When an O atom (bonded to Mo, and to 2 Mo of the surface) of intact adsorbed MoO2Cl2 on Mo(110)-(2×1)-O (θ = 1/2, 3-fold hollow sites) (coverage 0.89 per nm²) is calculated with RPBE ΔSCF on r2SCAN+rVV10 geometries (remark: not checked against measurements; partly dissociated, with a bond stretched by over 18%), the O 1s binding energy plus the adsorbate-free surface's work function minus the 1s binding energy of O bonded to Mo in gaseous MoO₂Cl₂ is -2.66 eV.
When an O atom (bonded to 1 H at 0.98 Å, 1 Zn at 2.09 Å and 2 In at 2.23 to 2.26 Å; bonded to the added H; 2.5 Å into the amorphous InGaZnO4 from the interface) at a Ga vacancy with added H (charge -2; 2.9 Å into the amorphous InGaZnO4 from the interface) in a stack of amorphous SiO2 on amorphous InGaZnO4 is calculated with PBEsol ΔSCF on HSE06 geometries (remark: atoms' shifts narrowly missed their lab check; one small model of the interface; includes a wider rearrangement of the stack), the O 1s core-electron binding energy shift (ΔCEBE), zeroed at the interior average of the amorphous InGaZnO₄ film without the defect is 0.48 eV, the O 1s core-level shift in the initial-state approximation, relative to the average for atoms inside the amorphous InGaZnO₄ in the absence of the defect is -0.20 eV and the screening contribution to the O 1s binding-energy shift with respect to the average inside the a-InGaZnO₄ without the defect is 0.68 eV.
When an O atom (bonded to 2 Al at 1.78 to 1.80 Å and 1 Ti at 2.03 Å; 3.0 Å from the defect's centre; 2.1 Å into the amorphous Al2O3 from the electrode's outer plane) at an N vacancy (in the electrode's outer plane) in a stack of amorphous Al2O3 between TiN(001) electrodes with 5.2 more O per nm² is calculated with PBEsol ΔSCF on r2SCAN geometries (remark: atoms' shifts narrowly missed their lab check; one small model of the interface; the stack has a lower, rebuilt form; includes a wider rearrangement of the stack; atoms move off their sites; the shift's zero is unsure by a few tenths of an eV), the O 1s core-level shift relative to the mean binding energy 3 to 5.5 Å from the metal in defect-free amorphous Al₂O₃ is 0.33 eV, the initial-state O 1s binding-energy shift with respect to the mean peak position 3–5.5 Å from the metal in amorphous Al₂O₃ without the defect is 0.85 eV and the core-hole screening contribution to the O 1s binding energy shift, referenced to the average over sites 3–5.5 Å from the metal in defect-free a-Al₂O₃ is -0.52 eV.
We ran r2SCAN ΔSCF on an O atom (of a hydroxyl; neighbours Ga at 2.02 Å (which has 5 O), Zn at 2.19 Å (5 O), In at 2.34 Å (4 O); H at 0.973 Å; 0.97 Å from the defect) at interstitial H (charge -1; as a hydroxyl; nearest metals Zn at 2.6 Å, Ga at 2.6 Å, In at 2.8 Å, Ga at 2.9 Å and Zn at 3.3 Å) in amorphous phase of In-Ga-Zn-O with 3:2:1 cation stoichiometry (remark: a learned potential made the glass; metals trap two of the electrons, and in HSE06 such forms are almost never as stable as charge +1; includes a lasting rearrangement of the glass; without the cell's charged background, about 0.2 eV higher per unit of positive charge) and found that its ΔBE(O 1s) relative to the O mean in the defect-free film is 1.04 eV.
When an O atom (neighbours Ga at 1.80 Å (which has 4 O), Zn at 1.91 Å (2 O), In at 2.12 Å (5 O); 3.22 Å from the defect) at an O vacancy (charge 0; the missing O was bonded to 2 In, 1 Ga and 1 Zn; nearest metals Ga at 1.6 Å, Zn at 1.7 Å, In at 2.5 Å, In at 3.2 Å and Ga at 3.8 Å) in amorphous InGaZnO4 of low density (5.24 g/cm³) is calculated with LAK ΔSCF on r2SCAN geometries (remark: not checked against measurements; a learned potential made the glass), the ΔBE(O 1s) relative to the O mean in the defect-free film is -0.81 eV.
When an O atom (neighbours Ga at 1.88 Å (which has 5 O), Ga at 1.94 Å (5 O), Zn at 2.13 Å (6 O), In at 2.49 Å (6 O)) in amorphous phase of In-Ga-Zn-O with 4:1:1 cation stoichiometry (defect-free, quenched sample 2) is calculated with LAK ΔSCF on r2SCAN geometries (remark: not checked against measurements; a learned potential made the glass), the ΔBE(O 1s) relative to the O mean in the defect-free film is -0.10 eV.
When H in an interstitial position (Hᵢ) in quartz (silica) [P3₂21] (charge -1, atom: O with 2 Si at 1.58 to 1.75 Å, 3.3 Å from the defect) is calculated with r2SCAN ΔSCF (remark: such values missed their lab check), the O 1s core-electron binding energy shift (ΔCEBE) relative to the pristine lattice is -2.47 eV, the initial-state component of the oxygen 1s XPS chemical shift, referenced to the defect-free host is -2.27 eV and the screening contribution to the O 1s binding-energy shift with respect to the pristine crystal is -0.20 eV.
We ran r2SCAN ΔSCF on r2SCAN+rVV10 geometries on an O atom (in H3O4Ru; bonded to H and Ru, and to Si of the surface; O-Ru 2.25 Å, O-surface Si 1.70 Å) of reacted RuO4 (split into ORu (on C and Si) and 3 × OH (with H from the slab, on Si)) on hydrogen-terminated 4H-SiC(0001) with a single Si–H bond on every outermost Si atom (coverage 1.02 per nm²) (remark: not checked against measurements; other products may be lower) and found that its O 1s binding energy shift relative to O bonded to Ru in gas-phase RuO₄ is -1.28 eV, its initial-state part of BE(O 1s) − BE(1s of Ru-bonded O in RuO₄ gas) is -0.94 eV and its final-state effect on the O 1s core-electron binding energy shift from O bonded to Ru in gaseous RuO₄ is -0.34 eV.